TaTiC$_{2}$ (space group R$\bar{3}$m, #166), +0.5% equibiaxial strain in (0001); PBE; density of states within about 0.2 eV of the Fermi level 0.296 states/eV per atom; mean Fermi velocity 6.738 10⁵ m/s